First-principles data

Cd6In5 [P4/mmm]; isotropic Eliashberg theory in PBEsol; superconducting transition temperature from isotropic Eliashberg theory 2.1 K
MoReBe4 [F-43m]; isotropic Eliashberg theory in PBEsol; superconducting transition temperature from isotropic Eliashberg theory 0.0 K
Ti2NH [P3m1]; isotropic Eliashberg theory in PBEsol; superconducting transition temperature from isotropic Eliashberg theory 0.0 K
Nb2CP [P63/mmc]; isotropic Eliashberg theory in PBEsol; superconducting transition temperature from isotropic Eliashberg theory 0.5 K
Sn6As2P3S [Cmmm]; isotropic Eliashberg theory in r2SCAN; superconducting transition temperature from isotropic Eliashberg theory 6.3 K
CsCl-type YAg; isotropic Eliashberg theory in PBEsol; superconducting transition temperature from isotropic Eliashberg theory 0.0 K; vs experiment: superconducting temperature 0.33 K (B2 (CsCl type))
NaCaPdH6 [F-43m]; isotropic Eliashberg theory in PBEsol; superconducting transition temperature from isotropic Eliashberg theory 3.7 K
ZrBeB [P63/mmc]; isotropic Eliashberg theory in PBEsol; superconducting transition temperature from isotropic Eliashberg theory 0.7 K